Simulation summary

amorphous SiO2 with 4.1 OH per nm², inhibitor layer of tris(dimethylamino)(methyl)silane (bound by SiMe(NMe2)3 + H* → SiC5H15N2* + C2H7N), 1.45 nm² cell / r2SCAN+rVV10 (remark: this method missed its lab check on layers' densities and losses; one patch of a glass that a learned potential made; the slab has a lower form) / mean reaction energy of the molecules added between 0 and 0.7 per nm²: -1.49 eV / mean reaction energy of the molecules added between 0.7 and 1.4 per nm²: -1.20 eV / mean reaction energy of the molecules added between 1.4 and 2.1 per nm²: -0.68 eV
diamond cubic Si in Fd-3m, In on Si's site next to a vacancy of Si, charge -2, spin 1/2, about C2h symmetry, nucleus: Si with 4 Si at 2.35 to 2.36 Å, 3.92 Å from the atom with the most spin, mean of 4 alike / r2SCAN on HSE06 geometries / atomic spin population (Voronoi partitioning): 0.014 electrons
low-density a-InGaZnO4 model with ρ = 4.75 g·cm⁻³, O atom (bonded to 2 In and 1 Ga; 3.94 Å from the defect) at interstitial H (charge -1; as a hydroxyl; nearest metals Zn at 2.3 Å, In at 2.6 Å, In at 2.7 Å, In at 2.8 Å and Ga at 2.9 Å) / HSE06 on r2SCAN geometries (remark: such values missed their lab check; a learned potential made the glass; metals trap two of the electrons, and in HSE06 such forms are almost never as stable as charge +1; includes a lasting rearrangement of the glass) / ¹⁷O C_Q: 4.49 MHz
Ru(0001) with 4.0 Cl per nm² on its terrace, etch step *RuCl2 + *Cl → RuCl3(g) (the Ru is an adatom, and takes Cl from the terrace), 1.01 nm² cell / rev-vdW-DF2//r2SCAN+rVV10 (remark: not checked against measurements; a structure isn't fully relaxed) / energy of reaction forming the adsorbed product, lowest-energy structure found: 1.02 eV